With r²SCAN with a full core hole, we obtain for an O atom (neighbours Zn at 1.91 Å (which has 4 O), Zn at 1.95 Å (3 O), Zn at 2.05 Å (4 O), In at 2.23 Å (5 O); 2.68 Å from the defect) at an O vacancy (charge 0; the missing O was bonded to 2 In, 1 Ga and 1 Zn; nearest metals Ga at 1.6 Å, In at 1.9 Å, Zn at 2.0 Å, In at 2.3 Å and In at 3.6 Å) in amorphous InGaZnO4 (cooled at 270 K/ps) (remark: such values missed their lab check; a learned potential made the glass) a shift of the onset of the O K-edge absorption (relative to the same atom without the defect) of -0.10 eV and a shift of the centroid of the O K-edge absorption (relative to the same atom without the defect) of -0.05 eV.
With r²SCAN+rVV10, we obtain for SiMe3(NEt2) adsorbed on amorphous SiO2 with 4.1 Si-CH3 per nm² (coverage 0.69 per nm², intact) (remark: one small patch, and a learned potential made the glass) a deformation energy of the surface of 0.03 eV, a deformation energy of the adsorbate of 0.03 eV, an interaction energy of the deformed adsorbate and surface of -0.67 eV and a nonlocal dispersion term of the adsorption energy of -0.55 eV.